Calculated properties

[r2SCAN meta-GGA] TaHfScO6(100) slab [P4_2nm, #102], 4.8-Å-thick slab: CBM depth below vacuum = 3.5 eV
[DFT (PBEsol)] ZrPd4Al3 [R-3m], Ta substituting for Zr, 1 in 4: electronic density of states near the Fermi level (within about 0.4 eV) = 0.513 states/eV per atom
[DFT (PBEsol)] Sc2Ge(001) slab [P4/nmm, #129], 7.4-Å-thick slab: E_vac − EF = 3.3 eV
[DFT-LDA] NiRh2Ta(100) slab [I4/mmm, #139], 7.7-Å-thick slab (remark: doubtful: it includes the strain energy of another functional's geometry): surface energy γ = 2.9 J m-2
[sX-LDA] CsLiMnTe2 [I-4m2] (remark: not the ground state): calculated maximum gap around the Fermi energy = 2.359 eV, calculated energy separation between the highest filled and lowest empty states = 2.359 eV, maximum atom-resolved spin moment = 4.705 μ_B
[r2SCAN meta-GGA] galena (PbS) [Fm-3m], (110) surface, 6.3 Å film: E_vac − EF = 4.4 eV [experiment: PbS (Fm-3m): work function 4.8 eV]
[HSE06 hybrid DFT] HfTe5 [Cmcm, #63], Sn-on-Hf substitution, 1/6 substitution (remark: doubtful: it includes the strain energy of another functional's geometry): substitution energy = 4.1 eV
[DFT (PBEsol)] Si4C3Ge [Amm2], As substituting for Ge, 1 in 4: substitution energy = -0.6 eV
[vdW-DF2] PdVS2 [P-6m2, #187]: electronic density of states near the Fermi level (within about 0.4 eV) = 0.641 states/eV per atom
[r²SCAN+D3(BJ)-ATM+SOC] CdCu2Ca5 [I4/mcm, #140], neutral Cd vacancy defect, periodic cell with 32 atoms: electronic density of states near the Fermi level (within about 0.4 eV) = 0.688 states/eV per atom
[HSE06 hybrid DFT] Mo2S2TeSe [Imm2, #44]: electronic density of states near the Fermi level (within about 0.4 eV) = 0.393 states/eV per atom
[HSE06 hybrid DFT] CoLa2Ba [P-3m1, #164]: calculated Eg = 0.0 eV
[DD-RSH-CAM] BaP2O4H4 [Ccce], neutral Ba vacancy, 44-atom cell: calculated maximum gap around the Fermi energy = 7.181 eV, calculated energy separation between the highest filled and lowest empty states = 0.939 eV
[DFT-LDA] Au5Pt5Ba2 [Pmmm, #47]: electronic density of states near the Fermi level (within about 0.4 eV) = 0.468 states/eV per atom
[DFT (PBEsol)] AuZr8(100) slab [I4/mmm, #139], 19.1-Å-thick slab: surface energy γ = 1.9 J m-2
[BEEF-vdW] ordered Hf0.6Ti0.4S2 [C2/m, #12], atomically thin sheet, 2-layer slab: valence band maximum below the vacuum level = 6.5 eV